Simulation summary

hexagonal intermetallic IrCo (P6_3/mmc), biaxially strained by +1.2% in the (0001) plane by LDA (remark: not the ground state) => net magnetic moment μ 0.76 μ_B/atom
InAlPAs (R3m), +1% biaxial strain in the (0001) plane by GGA-PBEsol => energy difference ΔE with respect to the unstrained lattice 2.107 meV per atom, ⟨σ_∥⟩ (tension positive) 1.385 GPa
monoclinic Pb7 S1 Se3 Te3 (Cm) by r²SCAN => calculated electronic band gap 0.80 eV
orthorhombic tantalum niobium nitride (TaNb2N3) (Amm2), uniaxial strain ε = +0.75% along [100] by PET-MAD-S 1.6 (machine-learned potential) => volume 10.9 Å3/atom
trigonal ordered MgS0.875Se0.125 (P3m1), uniaxial strain ε = +1% along [0001] by GGA-PBEsol => unit-cell edge length a 4.013 Å, c 26.45 Å, crystal density 2.241 g cm⁻³, average nearest-neighbour interatomic distance 2.459 Å, distance from sulfur to the closest atom in its first coordination shell 2.450 Å, d_max from S to its first coordination shell 2.457 Å
Hf2AuCuSi4 (P-4m2), -0.8% biaxial strain in the (110) plane by GGA-PBEsol => unit-cell edge length a 3.705 Å, c 8.961 Å, crystal density 9.851 g cm⁻³, average nearest-neighbour interatomic distance 2.593 Å, distance from hafnium to the closest atom in its first coordination shell 2.695 Å, d_max from Hf to its first coordination shell 3.056 Å
monoclinic As3 Ga2 In4 Sb3 (Cm) by GGA-PBEsol => volume 29.4 Å3/atom
δ-MoN (P6_3mc), uniaxial [0001] strain of -3%, laterally clamped by r²SCAN => energy difference ΔE with respect to the unstrained lattice 22.69 meV per atom, tension-positive uniaxial stress -24.17 GPa